Simulation summary

At the hybrid DFT (HSE06) level, a substitutional vanadium dopant in Si (charge -1, spin 1, about Td symmetry, nucleus: V with 4 Si at 2.44 to 2.45 Å, part of the defect and with the most spin) (remark: not checked against measurements) shows a ⁵¹V quadrupolar coupling constant of 0.00 MHz.

At the rev-vdW-DF2 level, CH3CH(CH3)CH2CH(CH3)CH3 adsorbed on Ru(10-15) (remark: this method missed its lab check on binding energies) shows a ΔG of adsorption at 200 °C and a pressure of 10 Pa, harmonic adsorbate model of 0.16 eV, a ΔG of adsorption at 300 °C and a pressure of 10 Pa, harmonic adsorbate model of 0.42 eV and a ΔG of adsorption at 400 °C and a pressure of 10 Pa, harmonic adsorbate model of 0.68 eV.